formula, symmetry, functional, result
CuMgNi₃O₅, C2/m, r²SCAN+rVV10, formation energy -1.46 eV/atom
Mg₂Ni₄GeO₈, I4/mmm, DFT-PBEsol, formation energy -1.47 eV/atom
ZnMn₃O₆, R3, r²SCAN+U, volume 10.0 A^3/atom
FeOCl-type ZrNBr, -, r²SCAN+rVV10, calculated difference between the minimum direct gap and the fundamental band gap of the freestanding monolayer 0.00 eV; IP of the freestanding monolayer 6.72 eV; vacuum-level shift from one side of a freestanding layer to the other 0.00 eV; calculated bandgap difference ΔE_g (isolated layer minus bulk crystal) 0.03 eV; 2D magnetization M_2D of a freestanding layer 0 μB per nm²
LiCu₃Se₃, I4/mmm, r²SCAN+rVV10, formation energy -0.39 eV/atom
ThCo₃Cu₂, R3m, DFT-r2SCAN, theoretical density 10.11 g/cm3; signed distance to the hull of all other phases (positive above) 76 meV atom⁻¹; E_coh 4.68 eV/atom; DOS at the Fermi level 0.60 per eV per atom
Rb₃CrO(CO₃)₂, P2/m, r²SCAN+U, theoretical density 3.41 g/cm3; signed distance to the hull of all other phases (positive above) 81 meV atom⁻¹
Cs₂Ta(O₂)F₅, P1, DFT-r2SCAN, magnetization M 0.00 μB per atom